interstitial C near the interface of SiO2 on the polar faces of 4H-SiC (model 3), 5.0 Å into the amorphous SiO2 from interface 2, the C face, (000-1), of 4H-SiC against SiO2, bonded to 1 O + 1 Si at charge +2, bonded to 1 O + 2 Si at charge -2 by HSE (remark: one site in one model; includes a wider rearrangement of the stack; this method missed its lab check) -> effective correlation energy U for defect charge q = 0 3.50 eV